Relaxed structures from a DFT study of Cu on Ga's site at the threading mixed (a+c) dislocation in GaN (P63mc)

They can include metastable forms and reference structures, such as a clean host or a free molecule. Learned potentials proposed many of the starting structures, and made any amorphous part.

The defect in the dipole's cell (CuGa335N336, charge +1, net moment 1 μB), relaxed in r2SCAN:
672
Lattice="19.2073 -19.3712 2.4399 18.9034 19.3712 -3.2153 0 0 10.3674" pbc="T T T"
N 21.714 9.216 -1.767
N 16.968 11.989 -1.818
N 23.342 11.998 -1.782
N 20.179 11.984 -1.73
N 15.521 14.835 -1.708
N 18.749 14.767 -1.608
N 21.934 14.764 -1.611
Ga 28.04 7.457 -1.516
Ga 13.688 10.144 -1.514
Ga 15.3 7.279 -1.364
Ga 26.452 10.168 -1.373
N 20.639 17.537 -1.396
N 17.463 17.569 -1.38
Ga 24.912 7.431 -1.206
Ga 16.905 10.108 -1.242
Ga 23.304 10.162 -1.172
Ga 15.366 12.936 -1.244
Ga 24.944 12.919 -1.177
Ga 26.615 4.726 -1.14
Ga 18.552 7.345 -1.129
Ga 21.759 7.389 -1.083
Ga 20.123 10.131 -1.129
Ga 18.592 12.895 -1.085
Ga 21.786 12.908 -1.067
Ga 20.334 4.612 -0.917
Ga 23.507 4.652 -0.949
Ga 17.188 15.697 -0.927
Ga 20.38 15.673 -0.9
Ga 28.592 2.102 -0.81
Ga 22.297 1.869 -0.653
Ga 25.453 1.923 -0.72
Ga 19.099 18.455 -0.67
Ga 35.352 0.987 -0.59
Ga 32.214 1.277 -0.595
Ga 19.138 1.823 -0.634
Ga 30.326 -0.491 -0.51
Ga 27.345 -0.793 -0.396
N 32.566 4.785 -0.384
N 7.083 4.644 -0.272
Ga 12.851 0.539 -0.126
Ga 34.172 3.795 -0.108
N 10.357 4.577 -0.103
N 8.865 7.4 -0.058
Ga 9.885 0.843 0.037
Ga 29.459 -3.481 0.068
Ga 3.575 0.923 0.071
Ga 6.737 0.915 0.051
N 10.531 10.215 0.11
N 31.435 -4.32 0.219
N 12.121 7.324 0.235
Ga 16.787 -3.798 0.305
Ga 5.447 3.698 0.274
Ga 8.656 3.665 0.34
N 29.548 4.811 0.252
N 13.724 4.405 0.414
N 27.977 7.479 0.423
Ga 7.21 6.471 0.457
N 13.732 10.166 0.459
Ga 11.93 3.572 0.565
Ga 10.428 6.411 0.65
N 15.333 7.277 0.609
N 26.405 10.19 0.571
N 12.201 -4.768 0.719
Ga 31.184 4.103 0.703
N 24.889 7.425 0.74
N 16.923 10.119 0.723
N 15.387 12.961 0.727
Ga 15.395 -6.584 0.823
Ga 31.313 -6.299 0.774
N 26.59 4.7 0.801
N 18.568 7.33 0.833
N 20.118 10.136 0.828
N 23.279 10.172 0.778
N 24.896 12.951 0.771
N 10.642 -7.432 0.878
N 17.129 4.503 0.929
Ga 29.603 6.619 0.872
N 21.759 7.378 0.871
Ga 12.082 9.196 0.89
N 18.58 12.916 0.874
N 21.754 12.931 0.886
N 20.361 4.582 1.042
N 23.519 4.628 1.001
Ga 13.676 6.282 1.033
N 17.158 15.724 1.035
N 33.498 -1.646 1.085
N 28.65 2.024 1.138
Ga 28.018 9.283 1.054
Ga 13.727 12.013 1.137
N 20.336 15.706 1.056
N 7.552 -7.383 1.236
Ga 13.843 -4.059 1.177
N 25.489 1.886 1.236
Ga 15.29 9.157 1.219
Ga 12.275 -6.58 1.328
N 9.226 -4.662 1.267
Ga 33.167 -3.524 1.33
N 32.252 1.341 1.343
N 16.01 1.638 1.348
N 19.166 1.78 1.324
N 22.329 1.836 1.304
Ga 26.5 6.543 1.304
Ga 24.88 9.255 1.341
N 19.049 18.494 1.283
N 30.304 -0.504 1.409
N 35.368 1.028 1.369
Ga 28.189 3.851 1.391
Ga 16.958 6.393 1.414
Ga 18.52 9.193 1.425
Ga 16.954 11.969 1.4
Ga 10.692 -9.234 1.493
N 6.165 -4.604 1.505
N 27.353 -0.828 1.546
Ga 23.371 6.484 1.514
Ga 21.722 9.226 1.464
Ga 20.17 11.974 1.496
Ga 23.346 11.995 1.452
Ga 15.509 14.788 1.499
N 11.203 -1.982 1.563
N 21.075 -0.964 1.637
N 24.232 -0.92 1.588
Ga 15.601 3.509 1.585
Ga 20.193 6.449 1.552
Ga 18.732 14.74 1.615
Ga 21.917 14.748 1.619
N 8.061 -1.846 1.69
N 14.763 -1.363 1.698
N 17.9 -1.056 1.709
Ga 18.809 3.651 1.739
Ga 25.131 3.744 1.663
Ga 9.166 -6.5 1.778
Ga 10.831 -3.819 1.847
N 4.902 -1.829 1.777
Ga 35.159 -0.847 1.809
N 12.833 0.571 1.804
Ga 21.995 3.7 1.756
N 34.143 3.871 1.824
Ga 17.446 17.539 1.843
Ga 20.614 17.515 1.831
N 23.016 -3.71 1.906
N 26.203 -3.668 1.904
Ga 32.11 -0.569 1.916
Ga 27.148 1.057 1.947
N 19.865 -3.749 1.999
N 29.412 -3.511 1.993
N 3.599 0.945 2.026
N 6.761 0.943 2.006
N 9.899 0.886 1.989
Ga 23.963 0.956 2.013
Ga 30.371 1.517 2.017
N 23.072 -14.722 2.132
N 24.814 -6.461 2.135
Ga 7.771 -3.705 2.14
Ga 17.667 0.83 2.094
Ga 20.802 0.912 2.058
Ga 33.861 2.021 2.147
N 19.903 -14.718 2.202
N 23.269 -9.225 2.247
N 21.62 -6.487 2.167
N 16.766 -3.881 2.241
Ga 29.026 -1.632 2.249
Ga 14.654 0.577 2.246
N 5.472 3.722 2.231
N 21.631 -11.979 2.269
N 24.829 -11.967 2.251
N 20.092 -9.246 2.349
N 26.488 -9.198 2.308
N 28.061 -6.412 2.273
Ga 4.641 -3.688 2.272
Ga 22.704 -1.837 2.346
Ga 25.864 -1.783 2.311
N 8.688 3.702 2.302
N 16.786 -14.652 2.393
N 18.475 -11.966 2.431
N 18.471 -6.538 2.358
Ga 19.548 -1.883 2.419
Ga 12.88 -1.402 2.404
Ga 9.709 -1.001 2.389
N 7.234 6.49 2.417
Ga 16.389 -2.035 2.522
Ga 3.358 -0.92 2.513
Ga 6.527 -0.928 2.463
N 11.964 3.6 2.524
N 31.059 3.761 2.515
Ga 19.619 -18.446 2.556
N 16.935 -9.255 2.611
Ga 24.641 -4.584 2.614
N 10.464 6.432 2.616
Ga 21.48 -15.68 2.738
N 15.334 -11.934 2.748
Ga 21.478 -4.622 2.662
Ga 27.888 -4.499 2.65
Ga 11.566 1.7 2.719
Ga 8.389 1.819 2.734
Ga 5.218 1.853 2.726
Ga 23.232 -7.372 2.82
N 15.337 -6.557 2.762
N 31.373 -6.298 2.76
Ga 18.381 -4.683 2.842
Ga 2.053 1.85 2.755
N 29.543 6.549 2.81
Ga 18.342 -15.669 2.854
Ga 20.063 -12.915 2.945
Ga 23.223 -12.906 2.855
Ga 21.694 -10.152 2.93
Ga 24.872 -10.125 2.902
Ga 20.084 -7.409 2.935
Ga 26.436 -7.327 2.868
Ga 7.101 4.615 2.949
Ga 32.67 4.688 2.866
N 12.116 9.199 2.862
Ga 28.083 -10.112 3.035
N 13.785 -9.236 3.004
N 13.724 -3.774 2.995
N 13.735 6.298 3.011
N 27.969 9.251 2.995
Ga 18.55 -10.159 3.112
Ga 29.675 -7.272 3.144
Ga 10.361 4.53 3.109
N 13.707 12.071 3.111
Ga 16.94 -12.879 3.179
N 12.202 -11.889 3.192
Ga 16.965 -7.438 3.224
N 26.446 6.496 3.248
Ga 8.849 7.377 3.158
N 15.311 9.17 3.189
N 12.213 -6.523 3.267
Ga 15.313 -4.718 3.319
N 33.176 -3.54 3.298
N 28.094 3.751 3.331
N 24.851 9.238 3.287
Ga 10.482 10.187 3.32
Ga 15.412 -10.139 3.441
N 10.635 -9.201 3.434
N 16.98 6.379 3.379
Ga 12.079 7.292 3.445
N 18.527 9.196 3.386
N 21.712 9.218 3.417
N 16.955 11.996 3.366
N 23.34 11.999 3.402
N 15.538 3.521 3.523
Ga 29.692 4.759 3.496
N 20.181 6.428 3.508
N 23.337 6.453 3.464
N 20.174 11.986 3.454
N 15.454 14.849 3.479
Ga 13.829 -12.794 3.588
Ga 31.582 -4.551 3.571
N 25.067 3.689 3.609
Ga 13.757 4.413 3.648
N 18.732 14.768 3.575
N 21.928 14.764 3.573
Ga 13.838 -7.44 3.663
N 9.104 -6.458 3.721
N 18.767 3.621 3.697
N 21.945 3.657 3.709
Ga 28.039 7.458 3.667
Ga 13.68 10.148 3.669
N 10.734 -3.735 3.782
N 35.112 -0.821 3.763
Ga 15.299 7.282 3.819
Ga 26.451 10.169 3.81
N 20.634 17.537 3.787
N 17.454 17.569 3.801
Ga 12.265 -10.1 3.862
N 32.093 -0.581 3.853
N 27.084 0.993 3.906
Ga 16.9 10.112 3.942
Ga 15.346 12.942 3.94
Ga 12.349 -4.723 3.965
N 17.618 0.789 4.043
N 20.748 0.862 4.011
N 23.902 0.902 3.969
N 30.298 1.363 3.953
Ga 26.614 4.727 4.042
Ga 24.911 7.431 3.978
Ga 23.303 10.162 4.011
Ga 24.943 12.92 4.007
Ga 10.708 -7.411 4.123
N 7.702 -3.655 4.085
N 33.848 2.092 4.095
Ga 17.084 4.552 4.142
Ga 18.55 7.347 4.054
Ga 21.758 7.39 4.101
Ga 20.121 10.132 4.055
Ga 18.585 12.896 4.1
Ga 21.783 12.908 4.117
N 4.584 -3.648 4.223
N 28.96 -1.724 4.204
N 14.615 0.55 4.179
Ga 23.506 4.654 4.234
Ga 17.168 15.701 4.249
N 22.652 -1.89 4.3
N 25.816 -1.842 4.267
Ga 33.476 -1.729 4.303
N 12.824 -1.325 4.34
N 9.648 -0.948 4.349
Ga 20.333 4.613 4.266
Ga 20.373 15.674 4.282
N 19.496 -1.938 4.374
N 6.466 -0.88 4.419
Ga 28.592 2.102 4.37
N 19.637 -18.421 4.512
Ga 7.578 -7.381 4.477
Ga 9.256 -4.687 4.511
N 16.385 -2.114 4.473
N 3.301 -0.88 4.467
Ga 19.137 1.824 4.549
Ga 22.295 1.87 4.531
Ga 25.449 1.927 4.458
Ga 19.094 18.454 4.514
N 21.426 -4.665 4.613
N 24.61 -4.623 4.572
N 27.858 -4.565 4.613
Ga 35.345 0.98 4.592
Ga 32.21 1.266 4.586
Ga 15.986 1.712 4.571
N 21.496 -15.659 4.691
Ga 6.159 -4.619 4.741
Ga 30.309 -0.497 4.668
N 11.501 1.786 4.677
N 2.001 1.889 4.708
N 5.171 1.893 4.68
N 8.347 1.868 4.69
N 18.345 -15.641 4.803
N 23.233 -12.89 4.809
N 23.211 -7.389 4.775
N 26.44 -7.344 4.833
N 18.303 -4.742 4.787
Ga 11.15 -2.07 4.797
Ga 24.2 -0.882 4.816
Ga 27.325 -0.78 4.773
N 32.573 4.791 4.8
N 20.055 -12.901 4.894
N 21.68 -10.151 4.881
N 24.879 -10.122 4.86
N 20.039 -7.43 4.883
Ga 8.03 -1.88 4.917
Ga 14.733 -1.283 4.936
Ga 17.877 -0.995 4.932
Ga 21.046 -0.924 4.864
N 7.081 4.642 4.911
N 28.109 -10.111 5.001
Ga 4.874 -1.851 5.006
N 16.909 -12.859 5.12
N 18.515 -10.161 5.057
N 29.713 -7.285 5.118
Ga 22.987 -3.675 5.132
Ga 26.174 -3.631 5.117
Ga 12.85 0.538 5.058
Ga 34.171 3.791 5.074
N 10.356 4.575 5.08
N 8.861 7.393 5.125
N 16.896 -7.47 5.167
Ga 19.848 -3.709 5.232
Ga 29.365 -3.47 5.161
Ga 9.884 0.842 5.221
Ga 6.736 0.914 5.235
Ga 18.105 -17.5 5.272
N 15.195 -4.81 5.256
Ga 3.574 0.922 5.255
N 10.518 10.195 5.293
Ga 19.956 -14.752 5.437
Ga 23.108 -14.75 5.362
N 15.355 -10.159 5.382
Ga 21.615 -6.461 5.398
Ga 24.789 -6.432 5.36
N 31.251 -4.378 5.449
N 29.547 4.819 5.434
N 12.121 7.318 5.419
N 13.76 -12.842 5.528
Ga 21.66 -11.989 5.502
Ga 24.837 -11.977 5.477
Ga 23.271 -9.216 5.477
Ga 26.469 -9.194 5.528
Ga 28.009 -6.373 5.487
Ga 16.786 -3.798 5.489
Ga 5.446 3.697 5.457
Ga 8.656 3.664 5.523
Ga 16.86 -14.701 5.634
Ga 20.116 -9.237 5.586
N 13.763 -7.476 5.602
Ga 18.49 -6.509 5.599
N 13.724 4.402 5.597
Ga 7.208 6.467 5.641
N 27.976 7.482 5.607
N 13.74 10.143 5.639
Ga 18.526 -11.983 5.671
Ga 11.93 3.571 5.749
N 12.202 -10.131 5.801
Ga 10.427 6.408 5.833
N 15.335 7.27 5.792
N 26.404 10.191 5.754
Ga 16.982 -9.265 5.853
N 12.2 -4.768 5.903
Ga 31.185 4.116 5.878
N 24.888 7.426 5.923
N 16.924 10.116 5.907
N 15.39 12.961 5.907
Ga 15.399 -11.969 5.989
Ga 15.395 -6.584 6.007
Ga 31.242 -6.314 5.997
N 26.588 4.704 5.984
N 18.568 7.329 6.017
N 20.118 10.136 6.011
N 23.279 10.172 5.961
N 24.896 12.952 5.955
N 10.642 -7.432 6.062
N 17.129 4.501 6.112
Ga 29.603 6.625 6.056
N 21.758 7.379 6.054
Ga 12.083 9.19 6.07
N 18.583 12.916 6.059
N 21.755 12.932 6.069
Ga 13.843 -9.265 6.248
N 20.36 4.582 6.226
N 23.515 4.632 6.184
Ga 13.676 6.279 6.216
Ga 28.018 9.285 6.238
N 17.177 15.731 6.208
N 20.342 15.707 6.238
N 33.464 -1.691 6.279
N 28.649 2.033 6.319
Ga 13.728 11.991 6.313
Ga 12.271 -11.925 6.435
N 7.551 -7.382 6.42
Ga 13.842 -4.059 6.361
N 25.477 1.899 6.416
Ga 15.293 9.149 6.403
Ga 12.275 -6.579 6.511
N 9.225 -4.661 6.451
N 35.361 1.02 6.549
N 32.251 1.333 6.524
N 16.009 1.637 6.531
N 19.165 1.78 6.508
N 22.325 1.838 6.487
Ga 26.499 6.546 6.488
Ga 24.88 9.256 6.525
N 19.054 18.496 6.467
Ga 33.081 -3.555 6.575
N 30.29 -0.504 6.589
Ga 28.189 3.86 6.571
Ga 16.959 6.39 6.598
Ga 18.521 9.192 6.609
Ga 21.722 9.227 6.648
Ga 16.955 11.966 6.582
Ga 23.347 11.995 6.636
Ga 10.692 -9.233 6.676
N 6.162 -4.603 6.689
N 11.202 -1.982 6.747
N 27.302 -0.779 6.72
Ga 20.193 6.449 6.735
Ga 23.37 6.487 6.698
Ga 20.171 11.973 6.68
Ga 15.552 14.784 6.699
N 21.07 -0.963 6.82
N 24.218 -0.916 6.77
Ga 15.6 3.508 6.768
Ga 25.126 3.753 6.847
Ga 18.742 14.741 6.798
Ga 21.921 14.747 6.803
N 8.06 -1.846 6.874
N 14.761 -1.363 6.882
N 17.898 -1.057 6.893
Ga 18.809 3.65 6.922
Ga 21.993 3.702 6.94
Ga 9.165 -6.499 6.962
Ga 10.83 -3.819 7.031
N 28.983 -3.358 7.002
N 4.899 -1.829 6.961
Ga 35.148 -0.856 6.99
N 12.832 0.571 6.987
N 34.142 3.866 7.007
Ga 17.452 17.543 7.029
Ga 20.617 17.516 7.015
N 23.005 -3.708 7.088
N 26.172 -3.666 7.083
Ga 32.093 -0.568 7.103
Ga 27.131 1.093 7.133
N 18.051 -17.457 7.225
N 19.861 -3.749 7.183
N 3.598 0.945 7.21
N 6.76 0.943 7.189
N 9.899 0.886 7.172
Ga 20.799 0.912 7.242
Ga 23.958 0.961 7.196
Ga 30.381 1.557 7.208
N 23.071 -14.724 7.316
N 24.81 -6.461 7.32
Ga 7.77 -3.704 7.323
Ga 17.666 0.83 7.278
Ga 33.861 2.016 7.331
N 19.902 -14.72 7.386
N 24.828 -11.969 7.435
N 23.267 -9.227 7.431
N 21.618 -6.488 7.351
N 16.765 -3.881 7.425
Ga 14.653 0.577 7.43
N 5.472 3.723 7.415
N 21.63 -11.98 7.453
N 20.091 -9.247 7.533
N 26.485 -9.204 7.49
N 18.47 -6.538 7.542
N 28.054 -6.409 7.46
Ga 4.638 -3.688 7.455
Ga 22.696 -1.835 7.531
Ga 25.845 -1.775 7.493
Ga 28.951 -1.518 7.453
N 8.688 3.702 7.486
N 16.785 -14.654 7.577
N 18.475 -11.967 7.615
Ga 19.545 -1.883 7.603
Ga 12.88 -1.402 7.588
Ga 9.708 -1 7.573
Ga 6.526 -0.927 7.647
N 7.235 6.492 7.602
Ga 19.616 -18.448 7.74
Ga 16.387 -2.035 7.706
Ga 3.355 -0.92 7.697
N 11.963 3.6 7.708
N 31.056 3.752 7.687
N 16.936 -9.254 7.795
Ga 21.471 -4.623 7.847
Ga 24.618 -4.588 7.802
N 10.465 6.433 7.8
Ga 21.479 -15.681 7.922
N 15.336 -11.932 7.931
N 15.337 -6.557 7.946
Ga 27.8 -4.539 7.907
Ga 11.565 1.7 7.903
Ga 8.388 1.82 7.918
Ga 2.052 1.85 7.939
Ga 5.217 1.853 7.909
Ga 18.34 -15.672 8.037
Ga 23.222 -12.907 8.039
Ga 23.228 -7.374 8.004
N 31.363 -6.387 7.966
Ga 18.379 -4.683 8.026
Ga 32.669 4.68 8.049
N 29.544 6.545 7.994
N 12.121 9.198 8.044
Ga 20.062 -12.916 8.128
Ga 21.693 -10.153 8.114
Ga 24.869 -10.128 8.086
Ga 20.083 -7.41 8.119
Ga 26.43 -7.338 8.05
Ga 7.102 4.616 8.133
Ga 28.078 -10.122 8.221
N 13.786 -9.235 8.187
N 13.724 -3.774 8.179
N 13.735 6.297 8.194
N 27.969 9.249 8.179
Ga 18.55 -10.16 8.296
Ga 29.674 -7.298 8.336
Ga 10.361 4.531 8.293
Ga 8.851 7.381 8.343
N 13.739 12.053 8.289
Ga 16.939 -12.88 8.362
N 12.204 -11.887 8.376
Ga 16.964 -7.438 8.408
N 26.446 6.495 8.431
N 15.315 9.165 8.375
N 12.213 -6.522 8.451
Ga 15.313 -4.718 8.503
N 28.093 3.751 8.512
N 24.852 9.237 8.471
Ga 10.494 10.193 8.506
Ga 15.412 -10.138 8.625
N 10.636 -9.2 8.617
N 33.211 -3.497 8.6
N 16.982 6.377 8.563
N 23.338 6.452 8.649
Ga 12.08 7.292 8.628
N 18.531 9.192 8.57
N 15.538 3.52 8.707
Ga 29.692 4.754 8.682
N 20.182 6.426 8.692
Ga 13.832 -12.79 8.773
Ga 13.838 -7.44 8.846
Cu 31.841 -4.743 8.787
N 25.068 3.687 8.794
Ga 13.758 4.413 8.832
N 9.104 -6.458 8.905
N 35.128 -0.807 8.939
N 18.768 3.62 8.881
N 21.946 3.657 8.893
Ga 12.265 -10.098 9.046
N 10.734 -3.734 8.966
N 32.1 -0.558 9.03
Ga 12.349 -4.723 9.149
N 27.09 0.989 9.095
N 30.3 1.373 9.14
N 17.619 0.788 9.227
N 20.75 0.861 9.196
N 23.905 0.901 9.153
Ga 10.709 -7.41 9.307
N 7.703 -3.654 9.269
N 33.854 2.097 9.28
Ga 17.084 4.55 9.326
N 4.587 -3.648 9.406
N 25.828 -1.84 9.449
N 28.993 -1.734 9.401
N 14.616 0.55 9.363
N 22.658 -1.889 9.485
Ga 33.489 -1.685 9.504
N 12.824 -1.325 9.524
N 9.648 -0.947 9.533
N 19.499 -1.938 9.558
N 6.467 -0.88 9.603
N 19.634 -18.422 9.695
Ga 7.579 -7.38 9.661
Ga 9.257 -4.687 9.695
N 16.386 -2.114 9.657
N 3.304 -0.879 9.65
N 21.431 -4.664 9.798
N 24.625 -4.619 9.759
N 27.91 -4.543 9.85
Ga 15.986 1.711 9.754
N 21.495 -15.659 9.875
Ga 6.16 -4.619 9.925
N 11.502 1.787 9.861
N 2.003 1.891 9.892
N 5.172 1.894 9.864
N 8.348 1.87 9.874
N 18.343 -15.644 9.986
N 23.233 -12.889 9.993
N 24.882 -10.119 10.044
N 23.216 -7.387 9.959
N 26.452 -7.339 10.015
N 18.305 -4.741 9.971
Ga 11.15 -2.069 9.98
Ga 21.05 -0.924 10.048
Ga 24.208 -0.882 10.001
N 20.055 -12.901 10.078
N 21.681 -10.15 10.065
N 20.041 -7.43 10.066
Ga 8.031 -1.88 10.101
Ga 14.734 -1.283 10.12
Ga 17.879 -0.996 10.116
N 18.515 -10.161 10.24
N 28.115 -10.105 10.188
Ga 4.876 -1.851 10.189
N 16.908 -12.861 10.304
N 29.74 -7.271 10.311
Ga 22.993 -3.674 10.319
Ga 26.187 -3.62 10.32
N 16.897 -7.471 10.351
N 15.197 -4.811 10.44
Ga 19.851 -3.709 10.416
Ga 18.102 -17.504 10.455
Ga 23.108 -14.749 10.546
Ga 24.796 -6.431 10.545
Ga 19.955 -14.753 10.621
N 15.354 -10.161 10.566
Ga 21.618 -6.461 10.583
N 13.758 -12.848 10.713
Ga 21.66 -11.989 10.686
Ga 24.838 -11.976 10.661
Ga 23.273 -9.215 10.661
Ga 26.473 -9.19 10.714
Ga 28.027 -6.376 10.68
Ga 16.859 -14.703 10.818
Ga 20.117 -9.237 10.77
N 13.763 -7.477 10.786
Ga 18.491 -6.509 10.783
Ga 18.525 -11.984 10.854
N 12.202 -10.133 10.985
Ga 16.982 -9.266 11.037
Ga 15.398 -11.972 11.173
Ga 13.843 -9.265 11.431
Ga 12.271 -11.927 11.619
N 18.055 -17.453 12.408
